amorphous SiO2 with 4.1 OH/nm², reaction O-[C2H6ClSi]* + Hf(NMe2)4 → O-Hf(NMe2)3* + [C2H6ClSi]NMe2 (Hf(NMe2)4 = tetrakis(dimethylamido)hafnium) at a full inhibitor layer of dichlorodimethylsilane (bound by SiMe2Cl2 + H* → SiC2H6Cl* + HCl; 2.8 per nm²), 1.45 nm² cell by ωB97M-V//r2SCAN+rVV10 (remark: not checked against measurements; an unconfirmed saddle; one patch of a glass that a learned potential made; the slab has a lower form) => transition-state level, with the zero of energy at the separated reactants 1.73 eV, barrier height measured from the adsorbed state 2.49 eV
OSG (SiCOH) with one methyl group per three Si atoms (modeled as Si30C10O55H30), reaction Si-CH3 + H2O → Si-OH + CH4 of one molecule with one Si-CH3 bond, lowest found in a search over such bonds by r2SCAN+rVV10 (remark: barely checked against measurements; the glass is a bond-switching model; probably about 0.2 eV too low, to judge by coupled cluster on molecules) => E(TS) − E(free molecule) − E(empty glass) 1.40 eV
silicon-rich hydrogenated amorphous silicon nitride (SiN:H) with 13% H (modelled as Si52N56H16), reaction Si-N + HF → Si-F + H-N of one molecule with one Si-N bond, at one 1.75 Å bond picked as typical, with the attacked Si bonded to 1 H and 3 N, and the leaving N to 3 Si at angles of 108° and 125° to the bond by PBE0-D3(BJ) on r2SCAN+rVV10 geometries (remark: barely checked against measurements; the glass is a bond-switching model; probably about 0.2 eV too low, to judge by coupled cluster on molecules; the attacked bond doesn't fully break) => E(TS) − E(free molecule) − E(empty glass) 0.77 eV, ETS − E(lowest state of the molecule beside the bond) 1.22 eV
hydrogenated a-SiCN containing 21 atom % H (Si46N32C26H28 supercell), reaction Si-H + HF → Si-F + H2 of one molecule with one Si-H bond, at one 1.48 Å bond picked for a low product, with the attacked Si bonded to 1 H and 3 N, and the leaving H to 1 Si by r2SCAN on r2SCAN+rVV10 geometries (remark: barely checked against measurements; the glass is a bond-switching model; this glass's gap and easiest reactions may be those of defects; probably about 0.2 eV too low, to judge by coupled cluster on molecules) => E(TS) − E(free molecule) − E(empty glass) 1.35 eV, ETS − E(lowest state of the molecule beside the bond) 1.68 eV
amorphous Si3N4 film surface with NH2 and NH site densities of 4.3 and 4.3 nm⁻², respectively, reaction N-H* + HfCl4 → N-HfCl3* + HCl at a full inhibitor layer of pivalic acid (bound by tBuCOOH + NH2* → C5H9O2* + NH3; 3.4 per nm²), 1.16 nm² cell by r2SCAN+rVV10 (remark: not checked against measurements; from a constrained structure, not a true saddle; its edge-sharing tetrahedra may be unusually reactive; one patch of a glass that a learned potential made; the slab has a lower form) => transition-state level, with the zero of energy at the separated reactants 3.11 eV, barrier height measured from the adsorbed state 3.49 eV, increase in TS energy caused by the inhibitor, relative to the uninhibited surface, each at its best site 4.40 eV
amorphous Al2O3 with 7.2 OH per nm², reaction O-[C3H9Si]* + MoCp2H2 → O-MoH(C5H5)2* + [C3H9Si]H (MoCp2H2 = bis(cyclopentadienyl)dihydridomolybdenum) at a full inhibitor layer of (dimethylamino)trimethylsilane (bound by SiMe3(NMe2) + H* → SiC3H9* + C2H7N; 2.7 per nm²), less one molecule per cell,, 1.11 nm² cell by r2SCAN+rVV10 (remark: not checked against measurements; from a constrained structure, not a true saddle; one patch of a glass that a learned potential made; the slab has a lower form) => transition-state level, with the zero of energy at the separated reactants 2.54 eV, barrier height measured from the adsorbed state 3.43 eV
hydrogenated amorphous silicon, with 10% H (modelled as H12Si108), reaction Si-Si + NH3 → Si-NH2 + H-Si of one molecule with one Si-Si bond, mean over 3 typical bonds by r2SCAN on r2SCAN+rVV10 geometries (remark: barely checked against measurements; a learned potential made the glass; some cells of the glass have a lower form; probably about 0.2 eV too low, to judge by coupled cluster on molecules; many such bonds gave no path; at some sites a higher saddle may lie on the way) => E(TS) − E(free molecule) − E(empty glass) 3.88 eV
clean Ru(0001), reaction Ru(EtCp)2 → C14H17Ru* + H* (by C-H scission; Ru(EtCp)2 = bis(ethylcyclopentadienyl)ruthenium) at a full inhibitor layer of methanesulfonic acid (bound by MeSO3H → CH3SO3* + ½ H2; 5.7 per nm²), 1.57 nm² cell by optB88-vdW//r2SCAN+rVV10 (remark: not checked against measurements; an inhibitor lifts off the surface, over an unknown barrier; includes a rearrangement of the surface; the inhibitors move aside, over an unknown barrier) => transition-state level, with the zero of energy at the separated reactants 1.09 eV, barrier height measured from the adsorbed state 2.07 eV, increase in TS energy caused by the inhibitor, relative to the uninhibited surface, each at its best site 2.77 eV
amorphous HfO2 with 6.7 OH/nm², reaction SiPh(OMe)3 → SiPh(OMe)2* + OMe* (SiPh(OMe)3 = trimethoxy(phenyl)silane), 1.19 nm² cell by HSE06-D3(BJ)//r2SCAN+rVV10 (remark: r2SCAN+rVV10 missed its lab check on barriers; a lower path may exist; a proton moves first, over the path's highest saddle; one patch of a glass that a learned potential made; other bonds change too) => transition-state energy (relative to the separated reactants, after a proton's move) -1.79 eV
clean TiN (100) facet, reaction Ru(C6H6)(chd) → Ru(chd)* + C6H6* (Ru(C6H6)(chd) = (benzene)(1,3-cyclohexadiene)ruthenium) at a full inhibitor layer of acetylacetone (enol) (bound by Hacac → C5H7O2* + ½ H2; 3.4 per nm²), less one molecule per cell,, 1.78 nm² cell by r2SCAN+rVV10 (remark: not checked against measurements; from a constrained structure, not a true saddle) => transition-state level, with the zero of energy at the separated reactants 0.83 eV, increase in TS energy caused by the inhibitor, relative to the uninhibited surface, each at its best site 1.79 eV
clean W(110), reaction [C6H17NSi2]H* + Hf(NMe2)4 → [C6H17NSi2]Hf(NMe2)3* + HNMe2 (Hf(NMe2)4 = tetrakis(dimethylamido)hafnium) at a full inhibitor layer of hexamethyldisilazane (bound by SiMe3(NHSiMe3) → Si2C6H18N* + ½ H2; 2.0 per nm²), 1.48 nm² cell by rev-vdW-DF2//r2SCAN+rVV10 (remark: not checked against measurements) => transition-state level, with the zero of energy at the separated reactants 0.31 eV, barrier height measured from the adsorbed state 0.87 eV, reaction energy to the adsorbed products, relative to the separated reactants -0.51 eV, overall energy change of reaction from isolated reactants to isolated products -0.43 eV
bare C54-phase TiSi2(001), reaction Mo(C6H6)2 → C12H11Mo* + H* (by C-H scission), 1.57 nm² cell by rev-vdW-DF2//r2SCAN+rVV10 (remark: r2SCAN+rVV10 missed its lab check on barriers; a structure isn't fully relaxed; the saddle may be that of another motion; the slab has a lower form) => transition-state level, with the zero of energy at the separated reactants 0.59 eV
amorphous sp²-bonded BN, reaction B-N + NH3 → B-NH2 + H-N of one molecule with one B-N bond, at one 1.48 Å bond picked for a low transition state, with the attacked B bonded to 3 N, and the leaving N to 3 B at angles of 102° and 143° to the bond by r2SCAN+rVV10 (remark: barely checked against measurements; the glass is a bond-switching model; probably about 0.2 eV too low, to judge by coupled cluster on molecules; the highest of 2 saddles) => E(TS) − E(free molecule) − E(empty glass) -1.13 eV, ETS − E(lowest state of the molecule beside the bond) 0.23 eV
amorphous HfSiO4 network, reaction Hf-O + HCl → Hf-Cl + H-O of one molecule with one Hf-O bond, at one 1.99 Å bond picked for a low transition state, with the attacked Hf bonded to 5 O, and the leaving O to 1 Si and 1 Hf at an angle of 109° to the bond by PBE0-D3(BJ) on r2SCAN+rVV10 geometries (remark: barely checked against measurements; a learned potential made the glass; probably about 0.2 eV too low, to judge by coupled cluster on molecules; the search is unsure in glasses with a metal; the attacked bond doesn't fully break) => E(TS) − E(free molecule) − E(empty glass) -0.24 eV, ETS − E(lowest state of the molecule beside the bond) 0.26 eV
hydroxylated m-ZrO2(-111), bridging OH coverage 4.5 nm⁻², reaction O-H* + Ru(tmm)(CO)3 → O-Ru(CO)3(tmm·H)* (Ru(tmm)(CO)3 = tricarbonyl(trimethylenemethane)ruthenium) at a full inhibitor layer of (dimethylamino)trimethylsilane (bound by SiMe3(NMe2) + H* → SiC3H9* + C2H7N; 3.0 per nm²), 1.33 nm² cell by HSE06-D3(BJ)//r2SCAN+rVV10 (remark: not checked against measurements; from a constrained structure, not a true saddle) => transition-state level, with the zero of energy at the separated reactants 3.81 eV, barrier height measured from the adsorbed state 4.31 eV, increase in TS energy caused by the inhibitor, relative to the uninhibited surface, each at its best site 3.62 eV
clean Cu(111), reaction RuO4 → RuO3* + O* at a full inhibitor layer of 3-hexyne (bound by hexyne → C6H9* + ½ H2; 2.7 per nm²), 1.48 nm² cell by optB88-vdW//r2SCAN+rVV10 (remark: not checked against measurements; the inhibitors move aside, over an unknown barrier) => transition-state level, with the zero of energy at the separated reactants -2.19 eV, barrier height measured from the adsorbed state 0.63 eV, increase in TS energy caused by the inhibitor, relative to the uninhibited surface, each at its best site -0.29 eV, reaction energy to the adsorbed products, relative to the separated reactants -2.42 eV